Simulation summary

We ran PET-OMAD-S (machine-learned potential) on delafossite copper indium oxide (space group R-3m, no. 166) ((0001) biaxial strain, ε = +0.75%) and found that its frequency of the lowest Γ-point optical mode (negative values denote imaginary frequencies) is 117.3 cm-1. When Pt2S4Se2Ta (space group P-3m1, no. 164) is calculated with SCAN (remark: doubtful: it includes the strain energy of another functional's geometry), the ΔHf is -0.67 eV/atom.